Calculated properties

1. cubic Ni (Fm-3m, cubic), Au impurity on the (111) surface, Au substituting for a surface-layer Ni atom at the foot of the close-packed B-type step (triangular microfacet) on unreconstructed vicinal (332), terrace width 11.3 Å, one Au per 7.3 Å of step: r2SCAN+rVV10 on rescaled PBEsol geometries μ(Au) 0.0 Bohr magnetons